{"formula": "otherwise Cl-passivated Si(001)-(2 × 1) surface", "case": "reaction H2O(g) → OH* + H* (dissociative adsorption) at the two atoms of one dimer (bare Si and bare Si), calculated in a cell of 2.36 square nanometers", "xc": "transition-state theory on RPBE//r2SCAN+rVV10", "remark": "r2SCAN+rVV10 missed its lab check on barriers", "log10 reaction rate (s⁻¹ per free site, from the gas, 1 Torr, 800 °C)": 3.5, "log10 reaction rate (s⁻¹ per free site, from the gas, 1 Torr, 1000 °C)": 3.4, "log10 of the rate constant (s⁻¹) for reaction from the adsorbed state at 400 °C": 10.7, "log10 of the rate constant (s⁻¹) for reaction from the adsorbed state at 600 °C": 11.2, "log10 of the rate constant (s⁻¹) for reaction from the adsorbed state at 800 °C": 11.5, "log10 of the rate constant (s⁻¹) for reaction from the adsorbed state at 1000 °C": 11.8}
{"formula": "α-cristobalite SiO2(101) with 4.9 single silanols per nm²", "case": "reaction B-O-H* + HfCl4 → B-O-HfCl3* + HCl (next cycle's ligand exchange; following O-H* + BCl3 → O-BCl2* + HCl and then O-BCl2* + H2O → O-BCl(OH)* + HCl and then O-BCl(OH)* + H2O → O-B(OH)2* + HCl; the grafted B is bonded to one O of the surface), 1.63 nm² cell", "xc": "transition-state theory on RPBE//r2SCAN+rVV10", "remark": "r2SCAN+rVV10 missed its lab check on barriers; the products lie above the transition state", "base-10 logarithm of the per-site rate (s⁻¹, per free site) of barrier crossing from the gas at 1 Torr and 200 °C": -7.5, "base-10 logarithm of the per-site rate (s⁻¹, per free site) of barrier crossing from the gas at 1 Torr and 300 °C": -6.1, "base-10 logarithm of the per-site rate (s⁻¹, per free site) of barrier crossing from the gas at 1 Torr and 400 °C": -5.0}